We ran RPBE on rescaled r2SCAN geometries on the Mg_Cu-C_i pair in Cu (space group Fm-3m) (108-site cell, d_pair = 3.03 Å, 3 host neighbors in common, CN(C–Cu) = 6) (remark: not checked against measurements) and found that its binding energy (positive for attraction) is 0.117 eV.
We ran RPBE on rev-vdW-DF2 geometries on K/1H-TaS2 monolayer with one upper-face S monovacancy (one K atom, no substrate) (remark: the same calculation in r2SCAN+rVV10 missed its lab check; a site away from the opening is lower) and found that its Eb at the lowest-energy site, relative to the free atom (positive = bound) is 2.68 eV and its most favorable site energy, adatom on the perfect sheet as reference is 0.32 eV.
When one Ru atom on free-standing monolayer 1H-WSe2 with two neighbouring Se vacancies in the upper face is calculated with HSE06+rVV10 on r2SCAN+rVV10 geometries (remark: the same calculation in r2SCAN+rVV10 missed its lab check), the Eb at the lowest-energy site, relative to the free atom (positive = bound) is 4.99 eV, the transition-state energy relative to the isolated atom, for passage through the sheet is -1.23 eV, the most favorable site energy, adatom on the perfect sheet as reference is -3.05 eV and the energy difference between the penetration transition state and an adatom on the pristine sheet, positive if the transition state is higher is 0.71 eV.
When isolated Mn atom on a suspended pristine InSe monolayer is calculated with RPBE on r2SCAN+rVV10 geometries (remark: the same calculation in r2SCAN+rVV10 missed its lab check), the Eb at the lowest-energy site, relative to the free atom (positive = bound) is 0.94 eV.
We ran RPBE on rescaled r2SCAN geometries on the Al-C pair (Al on Mo's site and interstitial C) in Mo (space group Im-3m) (108-site supercell) (remark: not checked against measurements; the interaction reaches far, so further shells and periodic images may matter) and found that its binding energy of the lowest-energy configuration found (positive = attractive) is 0.347 eV.
We ran rev-vdW-DF2 on r2SCAN+rVV10 geometries on one In atom on free-standing pristine monolayer 1T-SnS2 (remark: the same calculation in r2SCAN+rVV10 missed its lab check) and found that its Eb at the lowest-energy site, relative to the free atom (positive = bound) is 2.43 eV.
We ran rev-vdW-DF2 on r2SCAN+rVV10 geometries on single Al adatom on suspended monolayer 1H (trigonal prismatic) MoS2 with one Mo site occupied by Re (remark: the same calculation in r2SCAN+rVV10 missed its lab check) and found that its Eb at the lowest-energy site, relative to the free atom (positive = bound) is 1.85 eV, its transition-state energy relative to the isolated atom, for passage through the sheet is 1.11 eV, its most favorable site energy, adatom on the perfect sheet as reference is -0.35 eV and its energy difference between the penetration transition state and an adatom on the pristine sheet, positive if the transition state is higher is 2.60 eV.
When Pb adatom on free-standing graphene with a divacancy is calculated with r2SCAN+rVV10 (remark: this method missed its lab check), the Eb at the lowest-energy site, relative to the free atom (positive = bound) is 2.97 eV, the energy at the most stable site relative to bulk Pb is 0.13 eV and the most favorable site energy, adatom on the perfect sheet as reference is -2.50 eV.
When one tantalum atom on an unsupported 1H-MoS2 monolayer with two neighbouring columns of sulfur removed is calculated with rev-vdW-DF2 on r2SCAN+rVV10 geometries (remark: the same calculation in r2SCAN+rVV10 missed its lab check; a lower state that displaces an atom of the sheet isn't counted), the Eb at the lowest-energy site, relative to the free atom (positive = bound) is 7.30 eV and the most favorable site energy, adatom on the perfect sheet as reference is -4.13 eV.
When single Li atom on freestanding graphene with a divacancy reconstructed into three pentagons and three heptagons is calculated with r2SCAN+rVV10 (remark: this method missed its lab check), the Eb at the lowest-energy site, relative to the free atom (positive = bound) is 2.66 eV, the transition-state energy relative to the isolated atom, for passage through the sheet is 0.17 eV, the energy at the most stable site relative to bulk Li is -1.04 eV, the E_f of the penetration transition state (μ_Li = bulk Li) is 1.79 eV, the most favorable site energy, adatom on the perfect sheet as reference is -1.27 eV and the energy difference between the penetration transition state and an adatom on the pristine sheet, positive if the transition state is higher is 1.56 eV.
When single Zr atom on freestanding pristine graphene is calculated with HSE06+rVV10 on r2SCAN+rVV10 geometries (remark: the same calculation in r2SCAN+rVV10 missed its lab check), the Eb at the lowest-energy site, relative to the free atom (positive = bound) is 2.01 eV and the transition-state energy relative to the isolated atom, for passage through the sheet is 5.56 eV.
We ran PBEsol on rescaled r2SCAN geometries on the interstitial-interstitial H–N complex in Al2Cu (space group I4/mcm) (θ-phase structure, supercell of 96 sites, pair separation 2.94 Å, no shared host neighbors, H with 2 Al neighbors, N with 4 Al neighbors) (remark: not checked against measurements) and found that its binding energy (positive for attraction) is 0.098 eV.
When one Ir atom on a freestanding ML h-BN membrane with a double-vacancy (DV) defect is calculated with r2SCAN+rVV10 (remark: this method missed its lab check), the Eb at the lowest-energy site, relative to the free atom (positive = bound) is 9.29 eV, the transition-state energy relative to the isolated atom, for passage through the sheet is -8.62 eV, the energy at the most stable site relative to bulk Ir is -1.71 eV, the E_f of the penetration transition state (μ_Ir = bulk Ir) is -1.04 eV, the most favorable site energy, adatom on the perfect sheet as reference is -8.22 eV and the energy difference between the penetration transition state and an adatom on the pristine sheet, positive if the transition state is higher is -7.56 eV.
When one Mg atom on suspended single-layer 1H-WSe2 with a vacancy cluster of one W plus its six nearest-neighbour Se atoms is calculated with HSE06+rVV10 on r2SCAN+rVV10 geometries (remark: the same calculation in r2SCAN+rVV10 missed its lab check; the empty opening is metastable), the Eb at the lowest-energy site, relative to the free atom (positive = bound) is 4.05 eV and the most favorable site energy, adatom on the perfect sheet as reference is -3.75 eV.
We ran RPBE on r2SCAN+rVV10 geometries on one Ca atom on free-standing graphene with a hexavacancy (one ring removed) (remark: the same calculation in r2SCAN+rVV10 missed its lab check) and found that its Eb at the lowest-energy site, relative to the free atom (positive = bound) is 6.49 eV and its most favorable site energy, adatom on the perfect sheet as reference is -6.14 eV.
We ran RPBE on r2SCAN+rVV10 geometries on one W atom on free-standing graphene with a divacancy whose 4 rim atoms are alternately substituted by N and O (remark: the same calculation in r2SCAN+rVV10 missed its lab check; a lower state that displaces an atom of the sheet isn't counted) and found that its Eb at the lowest-energy site, relative to the free atom (positive = bound) is 4.81 eV and its most favorable site energy, adatom on the perfect sheet as reference is -4.75 eV.
When the Si-O pair (Si on Al's site and interstitial O) in Al (space group Fm-3m) (108-site supercell, 3.29 Å apart, sharing 2 host neighbours, O beside 4 Al) is calculated with PBEsol on rescaled r2SCAN geometries (remark: not checked against measurements; takes r2SCAN's k-mesh correction, which is too large for this functional; may not be converged with the k-mesh), the binding energy (positive for attraction) is 0.022 eV.
When one Bi atom on free-standing monolayer 1H-TaS2 with one S vacancy in the upper face is calculated with r2SCAN+rVV10 on rev-vdW-DF2 geometries (remark: this method missed its lab check; noisy, as this method makes the sheet falsely magnetic), the Eb at the lowest-energy site, relative to the free atom (positive = bound) is 2.34 eV, the transition-state energy relative to the isolated atom, for passage through the sheet is 2.57 eV, the most favorable site energy, adatom on the perfect sheet as reference is -0.72 eV and the energy difference between the penetration transition state and an adatom on the pristine sheet, positive if the transition state is higher is 4.19 eV.
When W adatom on free-standing 1L 1H-TaS2 with one top-face S atom exchanged for O is calculated with RPBE on rev-vdW-DF2 geometries (remark: the same calculation in r2SCAN+rVV10 missed its lab check), the Eb at the lowest-energy site, relative to the free atom (positive = bound) is 6.27 eV, the transition-state energy relative to the isolated atom, for passage through the sheet is -3.28 eV, the most favorable site energy, adatom on the perfect sheet as reference is -1.23 eV and the energy difference between the penetration transition state and an adatom on the pristine sheet, positive if the transition state is higher is 1.77 eV.
We ran rev-vdW-DF2 on r2SCAN+rVV10 geometries on one sodium atom on an unsupported 1H-MoS2 monolayer with two neighbouring columns of sulfur removed (remark: the same calculation in r2SCAN+rVV10 missed its lab check; a lower state that displaces an atom of the sheet isn't counted) and found that its Eb at the lowest-energy site, relative to the free atom (positive = bound) is 2.44 eV and its most favorable site energy, adatom on the perfect sheet as reference is -1.26 eV.
We ran RPBE on r2SCAN+rVV10 geometries on single Co atom on freestanding pristine hexagonal bilayer SiO2 (remark: the same calculation in r2SCAN+rVV10 missed its lab check) and found that its Eb at the lowest-energy site, relative to the free atom (positive = bound) is -0.69 eV and its transition-state energy relative to the isolated atom, for passage through the sheet is 0.68 eV.
We ran r2SCAN+rVV10 on one Ag atom on free-standing pristine graphene, at 2% biaxial tension (remark: this method missed its lab check) and found that its Eb at the lowest-energy site, relative to the free atom (positive = bound) is 0.28 eV, its transition-state energy relative to the isolated atom, for passage through the sheet is 10.67 eV, its energy at the most stable site relative to bulk Ag is 2.88 eV and its E_f of the penetration transition state (μ_Ag = bulk Ag) is 13.83 eV.
We ran rev-vdW-DF2 on one Ta atom on free-standing monolayer 1H-TaS2 with one S vacancy in the upper face (remark: the same calculation in r2SCAN+rVV10 missed its lab check) and found that its Eb at the lowest-energy site, relative to the free atom (positive = bound) is 6.86 eV, its transition-state energy relative to the isolated atom, for passage through the sheet is -4.81 eV, its energy at the most stable site relative to bulk Ta is 1.40 eV, its E_f of the penetration transition state (μ_Ta = bulk Ta) is 3.44 eV, its most favorable site energy, adatom on the perfect sheet as reference is 0.48 eV and its energy difference between the penetration transition state and an adatom on the pristine sheet, positive if the transition state is higher is 2.52 eV.
We ran HSE06+rVV10 on r2SCAN+rVV10 geometries on single tantalum adatom on suspended monolayer MoSe2 (1H polytype) without defects (remark: the same calculation in r2SCAN+rVV10 missed its lab check; a lower state that displaces an atom of the sheet isn't counted) and found that its Eb at the lowest-energy site, relative to the free atom (positive = bound) is 4.95 eV.
When one V atom on free-standing monolayer h-BN with a single B vacancy is calculated with r2SCAN+rVV10 (remark: this method missed its lab check), the Eb at the lowest-energy site, relative to the free atom (positive = bound) is 10.45 eV, the transition-state energy relative to the isolated atom, for passage through the sheet is -9.23 eV, the energy at the most stable site relative to bulk V is -5.54 eV, the E_f of the penetration transition state (μ_V = bulk V) is -4.32 eV, the most favorable site energy, adatom on the perfect sheet as reference is -9.79 eV and the energy difference between the penetration transition state and an adatom on the pristine sheet, positive if the transition state is higher is -8.56 eV.
We ran rev-vdW-DF2 on Pt/1H-TaS2 monolayer with one upper-face S monovacancy (one Pt atom, no substrate) (remark: the same calculation in r2SCAN+rVV10 missed its lab check) and found that its Eb at the lowest-energy site, relative to the free atom (positive = bound) is 6.07 eV, its transition-state energy relative to the isolated atom, for passage through the sheet is -3.15 eV, its energy at the most stable site relative to bulk Pt is -0.16 eV, its E_f of the penetration transition state (μ_Pt = bulk Pt) is 2.75 eV, its most favorable site energy, adatom on the perfect sheet as reference is -2.03 eV and its energy difference between the penetration transition state and an adatom on the pristine sheet, positive if the transition state is higher is 0.89 eV.
We ran RPBE on r2SCAN+rVV10 geometries on single hafnium adatom on suspended monolayer MoTe2 (1H polytype) without defects (remark: the same calculation in r2SCAN+rVV10 missed its lab check) and found that its Eb at the lowest-energy site, relative to the free atom (positive = bound) is 4.67 eV.
We ran RPBE on r2SCAN+rVV10 geometries on one Ir atom on free-standing pristine monolayer 1T-TiS2 (remark: the same calculation in r2SCAN+rVV10 missed its lab check) and found that its Eb at the lowest-energy site, relative to the free atom (positive = bound) is 4.89 eV and its transition-state energy relative to the isolated atom, for passage through the sheet is -3.45 eV.
When a lone Mn atom on free-standing graphene with a triangular tetravacancy (central C and its three neighbours missing) singly H-terminated at its 6 rim sites is calculated with HSE06+rVV10 on r2SCAN+rVV10 geometries (remark: the same calculation in r2SCAN+rVV10 missed its lab check), the Eb at the lowest-energy site, relative to the free atom (positive = bound) is 0.96 eV, the transition-state energy relative to the isolated atom, for passage through the sheet is 0.48 eV, the most favorable site energy, adatom on the perfect sheet as reference is -0.92 eV and the energy difference between the penetration transition state and an adatom on the pristine sheet, positive if the transition state is higher is 0.52 eV.
We ran DFT (r2SCAN) on a pair of Al atoms, each substituting for Ir, in Ir (space group Fm-3m) (108-site supercell, pair separation 4.72 Å, lattice-site separation 4.72 Å, 2 common host neighbors) (remark: this method missed its lab check on indium's pairs in Cu and Ag) and found that its binding energy (positive for attraction) is -0.063 eV.
When one Ta atom on free-standing monolayer h-BN with a 21.8° tilt boundary of pentagons and heptagons, with N-N bonds is calculated with HSE06+rVV10 on r2SCAN+rVV10 geometries (remark: the same calculation in r2SCAN+rVV10 missed its lab check), the Eb at the lowest-energy site, relative to the free atom (positive = bound) is 4.41 eV, the transition-state energy relative to the isolated atom, for passage through the sheet is 0.19 eV, the most favorable site energy, adatom on the perfect sheet as reference is -3.73 eV and the energy difference between the penetration transition state and an adatom on the pristine sheet, positive if the transition state is higher is 0.87 eV.
When one Rh atom on free-standing monolayer 1H-TaS2 with one Ta vacancy is calculated with rev-vdW-DF2 (remark: the same calculation in r2SCAN+rVV10 missed its lab check), the Eb at the lowest-energy site, relative to the free atom (positive = bound) is 10.16 eV, the transition-state energy relative to the isolated atom, for passage through the sheet is -6.16 eV, the energy at the most stable site relative to bulk Rh is -4.04 eV, the E_f of the penetration transition state (μ_Rh = bulk Rh) is -0.04 eV, the most favorable site energy, adatom on the perfect sheet as reference is -5.50 eV and the energy difference between the penetration transition state and an adatom on the pristine sheet, positive if the transition state is higher is -1.50 eV.